DFT results

guanajuatite (Bi2Se3), +0.75% uniaxial strain along [010]; DFT-PBEsol (remark: doubtful); m_h* (harmonic average over directions) 0.314 m_0; vs measured: unstrained Bi2Se3 (R-3m): hole mass 0.12 m_e